Computed values

| compound | space group | theory | result |
|---|---|---|---|
| In2AlN3 | Imm2 | the study of doping limits (r2SCAN+rVV10, against HSE06's band edges) | p-type doping limit above the valence-band top 0.14 eV; n-type doping limit below the conduction-band bottom -2.19 eV |
| BiGeTe₃ | No. 148 | the study of doping limits (r2SCAN+rVV10, against HSE06's band edges) | p-type doping limit above the valence-band top -0.34 eV |
| K₂O₂ (potassium peroxide) | No. 64 | the study of doping limits (r2SCAN, against HSE06's band edges) | p-type doping limit above the valence-band top -0.18 eV |
| cubic barium tin oxide | - | the study of doping limits (r2SCAN, against HSE06's band edges) | p-type doping limit above the valence-band top 0.80 eV; n-type doping limit below the conduction-band bottom -1.69 eV |
| stannite copper magnesium tin selenide | - | the study of doping limits (r2SCAN+rVV10, against HSE06's band edges) | p-type doping limit above the valence-band top 0.12 eV; n-type doping limit below the conduction-band bottom 0.36 eV |
| Li₂SrI₄ | No. 65 | the study of doping limits (r2SCAN+rVV10, against HSE06's band edges) | p-type doping limit above the valence-band top 0.98 eV |
| Cd₂BeTe₃ | No. 36 | the study of doping limits (r2SCAN+rVV10, against HSE06's band edges) | p-type doping limit above the valence-band top -0.50 eV; n-type doping limit below the conduction-band bottom 0.521 eV |
| YInS3 | Pnma | the study of doping limits (r2SCAN, against HSE06's band edges) | p-type doping limit above the valence-band top 0.13 eV; n-type doping limit below the conduction-band bottom 0.267 eV |
| yttrium aluminum garnet (Y₃Al₅O₁₂) | - | the study of doping limits (r2SCAN, against HSE06's band edges) | p-type doping limit above the valence-band top 0.84 eV; n-type doping limit below the conduction-band bottom -0.16 eV |
| Cu₂GeTeS₂ | No. 9 | the study of doping limits (r2SCAN+rVV10, against HSE06's band edges) | p-type doping limit above the valence-band top -0.47 eV; n-type doping limit below the conduction-band bottom 0.41 eV |
| Mg₂Si₅N₈ | No. 4 | the study of doping limits (r2SCAN, against HSE06's band edges) | p-type doping limit above the valence-band top 0.70 eV; n-type doping limit below the conduction-band bottom 0.53 eV |
| In₂TeSe₂ | No. 9 | the study of doping limits (r2SCAN, against HSE06's band edges) | p-type doping limit above the valence-band top -0.11 eV; n-type doping limit below the conduction-band bottom -0.47 eV |
| Li₃In(PO₄)₂ | No. 12 | the study of doping limits (r2SCAN, against HSE06's band edges) | p-type doping limit above the valence-band top 1.72 eV |
| AgZn₂InS₄ | No. 82 | the study of doping limits (r2SCAN+rVV10, against HSE06's band edges) | p-type doping limit above the valence-band top 0.68 eV; n-type doping limit below the conduction-band bottom 0.485 eV |
| CaZr₂O₅ | No. 63 | the study of doping limits (r2SCAN, against HSE06's band edges) | p-type doping limit above the valence-band top 2.24 eV; n-type doping limit below the conduction-band bottom 0.49 eV |
| olivine-type calcium orthogermanate | - | the study of doping limits (r2SCAN, against HSE06's band edges) | p-type doping limit above the valence-band top 0.95 eV |
| MgCdGe2N4 | Pc | the study of doping limits (r2SCAN, against HSE06's band edges) | p-type doping limit above the valence-band top 1.51 eV; n-type doping limit below the conduction-band bottom -0.52 eV; higher doping limit 1.51 eV |
| tetragonal PbTiO3 | P4mm | the study of doping limits (r2SCAN+rVV10, against HSE06's band edges) | p-type doping limit above the valence-band top 0.25 eV; n-type doping limit below the conduction-band bottom 0.36 eV |
| GeSiO₄ | No. 152 | the study of doping limits (r2SCAN, against HSE06's band edges) | p-type doping limit above the valence-band top 0.85 eV; n-type doping limit below the conduction-band bottom 0.19 eV |
| cubic perovskite rubidium tantalate | - | the study of doping limits (r2SCAN, against HSE06's band edges) | p-type doping limit above the valence-band top 1.09 eV; n-type doping limit below the conduction-band bottom -1.01 eV |
| CaSc2O4 | Pnma | the study of doping limits (r2SCAN, against HSE06's band edges) | p-type doping limit above the valence-band top 0.65 eV; n-type doping limit below the conduction-band bottom -0.02 eV |
| Hf₂ZrN₄ | No. 62 | the study of doping limits (r2SCAN, against HSE06's band edges) | p-type doping limit above the valence-band top 0.50 eV; n-type doping limit below the conduction-band bottom -1.13 eV |
| Cu₂ZnSiTe₄ | No. 82 | the study of doping limits (r2SCAN+rVV10, against HSE06's band edges) | p-type doping limit above the valence-band top -0.11 eV; n-type doping limit below the conduction-band bottom 0.85 eV; higher doping limit 0.85 eV |
| zinc-blende ZnTe | - | the study of doping limits (r2SCAN, against HSE06's band edges) | p-type doping limit above the valence-band top -0.57 eV; n-type doping limit below the conduction-band bottom 0.37 eV; lower doping limit -0.57 eV |